DFT results

| crystal | symmetry | system | method | remark | computed bandgap [eV] |
|---|---|---|---|---|---|
| Ba4SrMgN2Bi2 | Cmmm | - | HSE12 | - | 0.38 |
| Sc2FeVO6 | R3 | - | DFT-HSE06 | doubtful | 2.14 |
| Ni3Ir4 | I4/mmm | - | DFT-r2SCAN | - | 0.00 |
| Pb2CoSbO6 | Fm-3m | - | DFT-r2SCAN | doubtful: the cells may be in different spin or electronic states, so their differences needn't come from the stated change | 0.00 |
| In3Al2PSb4 | Cm | under +1.5% shear between [010] and [001] | DFT-HSE06 | - | 0.82 |
| C12H14N4O6Zn | P-1 | at 2 GPa | DFT (LDA) | - | 2.14 |
| RuAu3Al4 | P4/mmm | - | DFT-PBEsol | - | 0.00 |
| Zr4O2SbS | P-6m2 | at the lattice parameters of Zr4C2SbS | HISS | - | 0.00 |
| SrMgSi | Pnma | - | DFT-r2SCAN | - | 0.24 |
| Au5Ag4 | I4/mmm | - | DFT-PBEsol | - | 0.00 |
| Ga3AlN2As2 | Pm | - | TASK | - | 0.00 |
| Hg4ZnSe4Te | Imm2 | - | optPBE-vdW | - | 0.00 |
| SiSb4S7 | P-3m1 | - | GW (G₀W₀@HSE06) | - | 0.63 |
| Mg3Zn3Se5Te | P3m1 | - | MN15-L | - | 1.57 |
| KIBr6 | P-1 | - | DFT-HSE06 | - | 2.76 |
| Cr3Fe | Cmcm | biaxial ε∥ = -2.4%, (001) plane | MVS | doubtful | 0.00 |
| CaAgAs | P6_3mc | - | MS-PBEl | doubtful: this method may have relaxed the cell to another structure than the given one | 0.00 |
| stibivanite-2M (Sb2VO5) | - | ferromagnetic | GW (G₀W₀@r2SCAN) | - | 2.28 |
| YSc2Sn4 | Immm | - | OFR2 | - | 0.00 |
| Ir2Co2PdAl5 | C2/m | - | PBEsol+DMFT | - | 0.00 |
| Hf3ZrSe7Te | P3m1 | - | DFT-HSE06 | - | 0.00 |
| KAgO2 | C2/m | - | DFT-HSE06 | - | 2.50 |
| Cd5PbS3Se3 | P3m1 | on the lattice of Cd5HgS3Se3 | HSE06@PBE | - | 1.61 |
| Au2InBi2 | P63/mmc | - | BLYP | - | 0.00 |